DFT results

1. Mg2Cu2Al3 in C2/m: r²SCAN bare intraband plasma frequency ħω_p 6.63 eV, lowest principal unscreened plasma frequency 5.97 eV, lowest plasmon energy ħω_pl 14.38 eV, localized surface plasmon resonance quality factor −ε_1/ε_2 at 633 nm 0.29, fraction of incident sunlight absorbed by an opaque specimen 29 %, luminous transmittance of a 10 nm thick film 16 %
2. Sc2CoPdC in P4/mmm: r²SCAN orbital-resolved DOS at E_F for Sc 3d (eV⁻¹ per Sc atom) 0.46, orbital-resolved DOS at E_F for Co 3d (eV⁻¹ per Co atom) 0.78, orbital-resolved DOS at E_F for Pd 4d (eV⁻¹ per Pd atom) 0.27, orbital-resolved DOS at E_F for C 2p (eV⁻¹ per C atom) 0.16
3. TaMo10 in C2/m: r²SCAN formation enthalpy -0.05 eV per atom
4. V2RuPt in C2/m: r²SCAN ρλ figure of merit along the worst transport axis 38.1 ×10⁻¹⁶ Ω m²
5. Sr2Ni3AuSb4 in P-4m2: r²SCAN average Bader volume per Sr atom 18.7 Å3, average Bader volume per Ni atom 16.5 Å3, average Bader volume per Au atom 24.5 Å3, average Bader volume per Sb atom 26.5 Å3
6. Cs3LiPa2Se6 in C2/m: r²SCAN+rVV10 closest Pa–Se contact distance 2.88 Å, closest Li–Se contact distance 2.95 Å, closest Cs–Se contact distance 3.55 Å
7. C5H4N2O5Pb in P21/c: r²SCAN+rVV10 K_0 25 GPa
8. CeCoSi2 in Cmcm: r²SCAN orbital-resolved DOS at E_F for Ce 5d (eV⁻¹ per Ce atom) 0.47, orbital-resolved DOS at E_F for Ce 4f (eV⁻¹ per Ce atom) 1.59, orbital-resolved DOS at E_F for Co 3d (eV⁻¹ per Co atom) 0.59, orbital-resolved DOS at E_F for Si 3p (eV⁻¹ per Si atom) 0.19
9. Hf4GaSnN2 in P-6m2: r²SCAN CIE L* 78, CIE 1976 a* coordinate -2, CIELAB yellow-blue coordinate b* -3, CIELAB chroma C* 3
10. YbAg2 in Imma: r²SCAN interband contribution to ε_2 at 0.5 eV 125, interband contribution to ε_2 at 0.75 eV 62, interband contribution to ε_2 at 1 eV 34, interband contribution to ε_2 at 1.25 eV 25, interband contribution to ε_2 at 1.5 eV 18, interband contribution to ε_2 at 2 eV 15
11. PdRhVS4 in Imma: r²SCAN magnetic moment 0.22 μB per atom
12. ScNbCo in C2/m: r²SCAN intraband plasma frequency 2.36 eV, √⟨v_F²⟩ 2.20 ×10⁵ m/s, resistivity–mean free path product (ρλ) 20.9 ×10⁻¹⁶ Ω m², minimum unscreened plasma frequency 2.00 eV, plasma frequency along the direction where it is highest 2.61 eV, product of bulk resistivity and mean free path (ρ_0λ) along the optimal axis 17.8 ×10⁻¹⁶ Ω m²
13. Na2Fe3(PO4)3 in C2/c: r²SCAN+U elastic constant C46 2.3 GPa
14. Rb2PbSnCl6 in P21/c: r²SCAN+rVV10 ⟨q_Bader⟩(Rb) 0.87 e, ⟨q_Bader⟩(Pb) 1.31 e, ⟨q_Bader⟩(Sn) 1.35 e, ⟨q_Bader⟩(Cl) -0.74 e
15. ZnInGaTe2Se2 in P1: r²SCAN+rVV10 shifted to the HSE06 gap long-wavelength refractive index 2.78, high-frequency dielectric constant ε_∞ 7.72, RI at 589 nm 3.20, static electronic birefringence 0.065, Δn at 589 nm 0.186, optical absorption edge at 1 μm⁻¹ (direct transitions only) 2.03 eV
16. Rb2NaCrBr6 in Fm-3m: r²SCAN+U+rVV10 m*_DOS (electrons) 1.4 m_e, electron effective density of states (Nc) at 300 K 4.1e+19 cm⁻³, separation between the lowest conduction band and the next one of the same spin 0.24 eV, effective mass (holes) 1.6 m_e, hole DOS mass m_dh 5.9 m_e, VB effective density of states at 300 K 3.6e+20 cm⁻³
17. CaV3O5 in P21/m: r²SCAN+U elastic constant C46 -4.6 GPa
18. Mn2Fe3Al3 in Immm: r²SCAN cell volume per atom 13.1 Å³ per atom
19. CaCF in C2/m: r²SCAN shifted to the HSE06 gap optical absorption edge at 1 μm⁻¹ (direct transitions only) 4.68 eV, theoretical E_onset − E_g 0.21 eV, optical absorption edge at 10 μm⁻¹ (direct transitions only) 4.95 eV, direct absorption coefficient at 589 nm 0.00 per μm, ideal solar cell efficiency for a 0.5 μm thick absorber with direct absorption only 0.0 %
20. Pt2TiSi in Cmcm: r²SCAN electron occupation of the 5d subshell per platinum atom 8.9, Pt 5d-band center vs. E_F (occupied states) -4.56 eV, electron occupation of the 3d subshell per titanium atom 2.8, Ti 3d-band center vs. E_F (occupied states) -2.42 eV, electron occupation of the 3p subshell per silicon atom 3.0, Si 3p-band center vs. E_F (occupied states) -5.21 eV
21. K2CaZr(C2O4)4·8H2O in I-4: r²SCAN+rVV10 elastic constant C16 -2.9 GPa
22. BiGaCrO6 in P42nm: r²SCAN formation enthalpy -1.61 eV per atom
23. LiSr2B5O10 in P21/m: r²SCAN cell volume per atom 10.7 Å³ per atom
24. K2BeF4 in Pnma: HSE theoretical smallest direct band-gap energy E_g,dir 9.45 eV, theoretical E_g (with SOC) 9.45 eV